gas-phase reaction [Al(NCO)3]2 → 2 Al(NCO)3; a collision-limit estimate on PBE0-D3(BJ) (remark: not checked against measurements); upper-limit estimate of log10(k∞ / s⁻¹) at T = 200 °C -1.5; upper-limit estimate of log10(k∞ / s⁻¹) at T = 300 °C 2.2; upper-limit estimate of log10(k∞ / s⁻¹) at T = 400 °C 4.8
amorphous In-Ga-Zn-O (In:Ga:Zn = 1:3:6), O atom (neighbours Ga at 1.89 Å (which has 3 O), Zn at 1.95 Å (4 O), Zn at 1.98 Å (3 O), Zn at 2.24 Å (5 O); 2.9 Å from the defect) at an O vacancy (charge +1; the missing O was bonded to 2 Ga and 2 Zn; nearest metals Ga at 1.8 Å, Zn at 2.2 Å, Zn at 2.4 Å, Ga at 3.0 Å and Zn at 3.1 Å); r2SCAN meta-GGA (remark: a learned potential made the glass; it may ionize in a larger cell; this form is never the stable one in HSE06); site-projected s spin magnetisation (PAW sphere) 0.009 electrons; p-orbital spin population in the atom's PAW sphere 0.065 electrons
Hf0.5Zr0.5O2 in the tetragonal P42/nmc structure with Ca replacing 6.25% of the cations, charge-balanced by vacancies on 3.12% of the O sites, fully relaxed, single Hf15Zr15Ca2O62 SQS; DFT (PBEsol) (remark: the same calculation in r2SCAN+rVV10 missed its lab check; the tetragonal cell is distorted, and is tetragonal only on average); E − E_Pca2_1 -19.0 meV per formula unit
aqueous SiF3-OGe(OH)3 + H3PO4 reaction (Si–O cleavage, SiGe oxide cluster model), 3 additional explicit H₂O, etchant at 1 mol L⁻¹, associative reaction path; LC-ωPBE-D3(BJ)/SMD//B3LYP-D4 (remark: this method missed its lab check; the change with temperature is unreliable); log10 of the Eyring rate constant per bond (s⁻¹) at 80 °C and 1 M etchant 5.8; log10 of the Eyring rate constant per bond (s⁻¹) at 160 °C and 1 M etchant 4.8
wurtzite AlN with Dy on 8.33% of the cation sites, stress-free, one quasi-random Al44Dy4N48 cell; HSE06 hybrid DFT; ε⊥^S (static, E ⊥ c) 8.37; c-axis static dielectric constant, strain-clamped 10.18
gas-phase reaction PCl2(NHMe) → PCl2 + NHMe; ωB97M-V//PBE0-D3(BJ) (remark: not checked against measurements); bond dissociation enthalpy (BDE) at 298 K 328.5 kJ/mol; ΔG (298 K, 1 bar) 277 kJ/mol; ΔG (500 K, 1 bar) 241 kJ/mol; ΔG (700 K, 1 bar) 206 kJ/mol
3-atom Ir cluster on bare β-Mo2N(001), lowest-lying isomer found, unreacted with the support; r²SCAN+rVV10 (remark: this method missed its lab check; rests on an intact structure that is metastable against reacting with the surface; the slab's magnetism may be an artefact); average adatom–adatom binding energy per atom of the cluster, isolated-adatom reference (positive = attractive) 0.01 eV; energy cost of splitting off one atom as an isolated adatom 0.74 eV; excess energy per atom relative to the bulk metal 1.15 eV; average binding energy per atom of the supported cluster, free-atom reference (positive = bound) 6.43 eV
extra N atom at an interstitial site inside free-standing monolayer MoSi2N4; HSE06 hybrid DFT (remark: the same atoms are lower as another defect; not checked against measurements); neutral defect formation energy referenced to N2 gas 6.18 eV
Mg [#194], (0001) ESF; r2SCAN meta-GGA (remark: not checked against measurements); fault energy per unit area 79.4 mJ/m²; unrelaxed fault energy 79.5 mJ/m²
rutile TiO2 with 7 Sn for Ti in 8 formula units, one quasi-random cell, stress-free, space group Immm, the ideal rutile cell's axes a ≤ b; DFT-LDA (remark: the same calculation in r2SCAN+rVV10 missed its lab check; undoped rutile TiO2 comes out much too soft); frequency of the soft mode polarized along a 205 cm⁻¹; frequency of the soft mode polarized along b 205 cm⁻¹; soft-mode wavenumber along c 407 cm⁻¹; soft-mode fraction of the ionic dielectric constant along a 0.11; proportion of the ionic dielectric response along b arising from the soft phonon 0.11; relative weight of the soft mode in the phonon part of the permittivity (E ∥ c) 0.83
HfO2 in the tetragonal P42/nmc structure with Nd replacing 12.5% of the cations, charge-balanced by vacancies on 3.12% of the O sites, fully relaxed, single Hf28Nd4O62 SQS; DFT-LDA (remark: not checked against measurements; the cell is held, and may deform if free); mean optical dielectric constant 5.12
bare monoclinic ZrO2(-111), Cl atom (in Cl4Si2; bonded to Si; Cl-Si 2.03 Å; one of 2 alike) of reacted Si2Cl6 (split into Cl4Si2 (on O and Zr) and 2 × Cl (on Zr)), coverage 0.75 per nm²; HSE06 ΔSCF on r²SCAN+rVV10 geometries (remark: not checked against measurements; other products may be lower); Cl 2p3/2 binding energy shift relative to Cl bonded to Si in gas-phase Si2Cl6 -0.99 eV
amorphous SiO2 with 4.1 OH per nm², reaction Ru(tmm)(CO)3 → Ru(tmm)(CO)2* + CO (Ru(tmm)(CO)3 = tricarbonyl(trimethylenemethane)ruthenium) at a full inhibitor layer of butanoic acid (bound by nPrCOOH + OH* → C4H7O2* + H2O; 3.4 per nm²), 1.45 nm² cell; HSE06-D3(BJ)//r²SCAN+rVV10 (remark: not checked against measurements; one patch of a glass that a learned potential made; the separated products may be too high; the slab has a lower form); ΔE_rxn (separated reactants → separated products) 1.61 eV
amorphous In-Ga-Zn oxide (In:Ga:Zn = 5:1:6), In atom (bonded to 5 O at 2.08 to 2.15 Å), defect-free, quenched sample 1; r2SCAN meta-GGA (remark: such values missed their lab check, which had only other elements; a learned potential made the glass); ¹¹⁵In quadrupolar coupling constant C_Q 252 MHz; ηQ 0.34
the gas-phase dissociative electron attachment e⁻ + AlFBr2 → AlFBr + Br⁻; CCSD(T)//ωB97X-D3(BJ) (remark: not checked against measurements); thermochemical threshold Eth(0 K) 0.98 eV
Mo [#229], He_i diffusion; PBEsol + harmonic transition-state theory on rescaled r²SCAN geometries and vibrations (remark: not checked against measurements; rough, as the barrier is comparable to kT; most of the impurity would be trapped at vacancies, so a measured diffusivity would be lower); base-10 logarithm of the diffusivity D (m²/s) at 100 °C -8.2; base-10 logarithm of the diffusivity D (m²/s) at 400 °C -7.7; base-10 logarithm of the diffusivity D (m²/s) at 800 °C -7.5; diffusion activation energy Q (from the slope of the Arrhenius plot at 400 °C) 0.08 eV; log10 of the diffusion pre-exponential factor D0 (m²/s) at 400 °C -7.2